Computed values

HfTiMo2N4 (C2/m), (010) surface, 4.3 Å film by r²SCAN+rVV10 -> surface energy 2.88 J/m²
Hf3Ti7Ga3Sb3 (No. 189), Sb_Hf[0], supercell size: 32 atoms, reference: pure elements by r²SCAN -> formation energy 2.64 eV
Fe3Al (No. 225), Cr_Al, substituted fraction x = 1/8 by SCAN+rVV10 (remark: doubtful) -> density of states within about 0.4 eV of the Fermi level 0.758 states/eV per atom, spin polarisation near the Fermi level -49.49 %, net spin moment of the cell 57.3 μB, largest spin moment on one atom 2.628 μB
AgAl6 (I4/mmm), neutral Al vacancy (site 3 of 3), 35-atom cell by r²SCAN -> density of states within about 0.4 eV of the Fermi level 0.323 states/eV per atom
Pd2GeSi (No. 4), (100) surface, 9.8 Å thick film by LDA -> density of states within about 0.2 eV of the Fermi level 0.321 states/eV per atom
ZrSnS2Te2 (No. 6), isolated sheet, 2L by r²SCAN+D3(BJ) (remark: doubtful) -> work function 5.60 eV
beta′-MoO3 (No. 14), Hf_Mo (site 2 of 2), substituted fraction x = 1/8 by WC (remark: doubtful: it includes the strain energy of another functional's geometry) -> substitution energy -0.31 eV
TiS2I2, Cl substituting for S (site 1 of 2) in a sheet, 1 in 12 by optPBE-vdW (remark: doubtful: it includes the strain energy of another functional's geometry) -> substitution energy 0.27 eV
InN (F-43m), Ru substituting for In, 1 in 16 by GGA-PBEsol (remark: doubtful) -> substitution energy 2.34 eV
RbK3Na2As2 (No. 156), v_Na[0] (site 2 of 2), supercell size: 32 atoms, reference: pure elements by r²SCAN -> formation energy 1.35 eV
K3BP2 (No. 15), (110) surface, 12.3 Å thick film by HISS (remark: doubtful: it includes the strain energy of another functional's geometry) -> surface energy 0.25 J/m²
BaSrCrNbO6 (No. 216) by HSE (remark: not the ground state) -> formation energy -2.95 eV per atom
MgPt2In (No. 123), Zn_In, substituted fraction x = 1/8 by SG4 -> density of states within about 0.4 eV of the Fermi level 0.255 states/eV per atom
BaPdGa (No. 194), O_i[0], supercell size: 24 atoms by r²SCAN -> largest shift of a host atom 0.184 Å
γ-TiAl (No. 123), In_Al, substituted fraction x = 1/16 by r²SCAN -> lattice constant a 2.820 Å, lattice constant c 4.085 Å, mean distance from the doped site to its 12 nearest neighbours 2.899 Å, change in volume per atom 1.103 %
Ca4MgTeS4 (No. 71) by r²SCAN (remark: doubtful: the cell and its end members may not have kept one structure) -> energy of mixing from Ca4MgS5 and Ca4MgTe5 in the Immm structure 47.99 meV/atom